First-principles data

According to r2SCAN+rVV10 shifted to the HSE06 gap, RbTbCdBr₆ (space group P3̄1c, #163) has a refractive index extrapolated to infinite wavelength of 1.79, a high-frequency dielectric constant ε∞ of 3.20, an index of refraction at 589 nm of 1.83, an optical birefringence (λ → ∞) of 0.018, a double refraction for 589 nm light of 0.023 and a νd of 28.

At the r2SCAN+rVV10 shifted to the HSE06 gap level, K2Li2PaSe4 (space group C2/m) shows a refractive index extrapolated to infinite wavelength of 2.11, a high-frequency dielectric constant ε∞ of 4.45, an index of refraction at 589 nm of 2.20, an optical birefringence (λ → ∞) of 0.087, a double refraction for 589 nm light of 0.105 and a direct absorption onset at α = 1 μm⁻¹ of 2.64 eV.

At the r2SCAN shifted to the HSE06 gap level, La₂Cu₂O₅ (space group C2/m, #12) shows a refractive index extrapolated to infinite wavelength of 2.32, a high-frequency dielectric constant ε∞ of 5.38, an index of refraction at 589 nm of 2.52, an optical birefringence (λ → ∞) of 0.766, a double refraction for 589 nm light of 1.118 and a direct absorption onset at α = 1 μm⁻¹ of 3.26 eV.

According to r2SCAN shifted to the HSE06 gap, CsClO2 (space group Cmcm) has a refractive index extrapolated to infinite wavelength of 1.63, a high-frequency dielectric constant ε∞ of 2.64, an index of refraction at 589 nm of 1.64, an optical birefringence (λ → ∞) of 0.240, a double refraction for 589 nm light of 0.254 and a νd of 50.

At the r2SCAN shifted to the HSE06 gap level, ThMnPN (space group P4/nmm) shows a refractive index extrapolated to infinite wavelength of 3.18, a high-frequency dielectric constant ε∞ of 10.1, an index of refraction at 589 nm of 3.83, an optical birefringence (λ → ∞) of 0.296, a double refraction for 589 nm light of 0.572 and a direct absorption onset at α = 1 μm⁻¹ of 1.76 eV.

According to r2SCAN shifted to the HSE06 gap, Na₂BaP₂O₇ (space group R32, #155) has a refractive index extrapolated to infinite wavelength of 1.51, a high-frequency dielectric constant ε∞ of 2.27, an index of refraction at 589 nm of 1.52, an optical birefringence (λ → ∞) of 0.003, a double refraction for 589 nm light of 0.003 and a νd of 68.

According to r2SCAN shifted to the HSE06 gap, Sr₃H₅F (space group Cmcm, #63) has a refractive index extrapolated to infinite wavelength of 1.82, a high-frequency dielectric constant ε∞ of 3.29, an index of refraction at 589 nm of 1.88, an optical birefringence (λ → ∞) of 0.007, a double refraction for 589 nm light of 0.007 and a direct absorption onset at α = 1 μm⁻¹ of 3.61 eV.

According to r2SCAN+rVV10 shifted to the HSE06 gap, Ag₂GeTe₃ (space group Cc, #9) has a refractive index extrapolated to infinite wavelength of 3.87, a high-frequency dielectric constant ε∞ of 15.0, an index of refraction at 589 nm of 3.04, an optical birefringence (λ → ∞) of 0.313, a double refraction for 589 nm light of 0.306 and a direct absorption onset at α = 1 μm⁻¹ of 0.51 eV.

At the r2SCAN+rVV10 shifted to the HSE06 gap level, C₃₄H₂₈Cl₄Cu₂N₂O₈ (space group P1̄, #2) shows a refractive index extrapolated to infinite wavelength of 1.67, a high-frequency dielectric constant ε∞ of 2.79, an index of refraction at 589 nm of 1.69, an optical birefringence (λ → ∞) of 0.139, a double refraction for 589 nm light of 0.145 and a νd of 41.

According to r2SCAN+rVV10 shifted to the HSE06 gap, Cs₃Ag₃Ta₂S₈ (space group C2, #5) has a refractive index extrapolated to infinite wavelength of 2.17, a high-frequency dielectric constant ε∞ of 4.71, an index of refraction at 589 nm of 2.28, an optical birefringence (λ → ∞) of 0.088, a double refraction for 589 nm light of 0.100 and a νd of 13.

At the r2SCAN shifted to the HSE06 gap level, K₃CdH₅ (space group I4/mcm, #140) shows a refractive index extrapolated to infinite wavelength of 1.70, a high-frequency dielectric constant ε∞ of 2.87, an index of refraction at 589 nm of 1.74, an optical birefringence (λ → ∞) of 0.023, a double refraction for 589 nm light of 0.026 and a νd of 22.

At the r2SCAN shifted to the HSE06 gap level, PtCrSnO₆ (space group P4₂nm, #102) shows a refractive index extrapolated to infinite wavelength of 3.04, a high-frequency dielectric constant ε∞ of 9.21, an index of refraction at 589 nm of 1.06, an optical birefringence (λ → ∞) of 0.075, a double refraction for 589 nm light of 0.963 and a direct absorption onset at α = 1 μm⁻¹ of 1.64 eV.

At the r2SCAN+rVV10 shifted to the HSE06 gap level, C₁₀H₁₈N₂O₂ (space group P1̄, #2) shows a refractive index extrapolated to infinite wavelength of 1.60, a high-frequency dielectric constant ε∞ of 2.56, an index of refraction at 589 nm of 1.62, an optical birefringence (λ → ∞) of 0.164, a double refraction for 589 nm light of 0.179 and a νd of 46.

According to r2SCAN+rVV10 shifted to the HSE06 gap, RbCaPuCl₆ (space group P3̄1c, #163) has a refractive index extrapolated to infinite wavelength of 1.59, a high-frequency dielectric constant ε∞ of 2.52, an index of refraction at 589 nm of 1.60, an optical birefringence (λ → ∞) of 0.022, a double refraction for 589 nm light of 0.024 and a νd of 55.

At the r2SCAN shifted to the HSE06 gap level, BaSn₂O₃ (space group Imma, #74) shows a refractive index extrapolated to infinite wavelength of 2.32, a high-frequency dielectric constant ε∞ of 5.37, an index of refraction at 589 nm of 2.51, an optical birefringence (λ → ∞) of 0.303, a double refraction for 589 nm light of 0.301 and a direct absorption onset at α = 1 μm⁻¹ of 1.46 eV.

According to r2SCAN shifted to the HSE06 gap, LiAg₅F₆ (space group C2/m, #12) has a refractive index extrapolated to infinite wavelength of 1.90, a high-frequency dielectric constant ε∞ of 3.61, an index of refraction at 589 nm of 1.98, an optical birefringence (λ → ∞) of 0.032, a double refraction for 589 nm light of 0.035 and a direct absorption onset at α = 1 μm⁻¹ of 2.82 eV.

According to r2SCAN shifted to the HSE06 gap, CaZn₃Sn₄O₁₂ (space group Im3̄, #204) has a refractive index extrapolated to infinite wavelength of 1.96, a high-frequency dielectric constant ε∞ of 3.86, an index of refraction at 589 nm of 2.01, a νd of 31, a direct absorption onset at α = 1 μm⁻¹ of 3.97 eV and a calculated onset energy in excess of the band gap Eg of 0.82 eV.

According to r2SCAN shifted to the HSE06 gap, CuP₃O₉ (space group P2₁2₁2₁, #19) has a refractive index extrapolated to infinite wavelength of 1.90, a high-frequency dielectric constant ε∞ of 3.59, an index of refraction at 589 nm of 2.09, an optical birefringence (λ → ∞) of 0.031, a double refraction for 589 nm light of 0.065 and a direct absorption onset at α = 1 μm⁻¹ of 2.49 eV.

At the r2SCAN shifted to the HSE06 gap level, PdAuF₆ (space group P2₁/c, #14) shows a refractive index extrapolated to infinite wavelength of 2.24, a high-frequency dielectric constant ε∞ of 5.01, an index of refraction at 589 nm of 2.82, an optical birefringence (λ → ∞) of 0.228, a double refraction for 589 nm light of 0.701 and a direct absorption onset at α = 1 μm⁻¹ of 2.30 eV.

At the r2SCAN+U shifted to the HSE06 gap level, CaTiMo(PO₄)₃ (space group R3c, #161) shows a refractive index extrapolated to infinite wavelength of 1.88, a high-frequency dielectric constant ε∞ of 3.54, an index of refraction at 589 nm of 1.63, an optical birefringence (λ → ∞) of 0.114, a double refraction for 589 nm light of 0.529 and a direct absorption onset at α = 1 μm⁻¹ of 1.47 eV.

According to r2SCAN shifted to the HSE06 gap, KSrBP₂O₈ (space group Cc, #9) has a refractive index extrapolated to infinite wavelength of 1.56, a high-frequency dielectric constant ε∞ of 2.44, an index of refraction at 589 nm of 1.57, an optical birefringence (λ → ∞) of 0.015, a double refraction for 589 nm light of 0.015 and a νd of 85.

According to r2SCAN+rVV10 shifted to the HSE06 gap, C₁₄H₉LaN₂O₁₀ (space group P1̄, #2) has a refractive index extrapolated to infinite wavelength of 1.86, a high-frequency dielectric constant ε∞ of 3.46, an index of refraction at 589 nm of 1.93, an optical birefringence (λ → ∞) of 0.491, a double refraction for 589 nm light of 0.575 and a νd of 16.

According to r2SCAN shifted to the HSE06 gap, RbCd(CO₃)F (space group P6̄c2, #188) has a refractive index extrapolated to infinite wavelength of 1.59, a high-frequency dielectric constant ε∞ of 2.54, an index of refraction at 589 nm of 1.61, an optical birefringence (λ → ∞) of 0.109, a double refraction for 589 nm light of 0.116 and a νd of 58.

According to r2SCAN+rVV10 shifted to the HSE06 gap, ordered SrI₀.₅Cl₁.₅ (space group Amm2, #38) has a refractive index extrapolated to infinite wavelength of 1.69, a high-frequency dielectric constant ε∞ of 2.87, an index of refraction at 589 nm of 1.72, an optical birefringence (λ → ∞) of 0.047, a double refraction for 589 nm light of 0.052 and a νd of 35.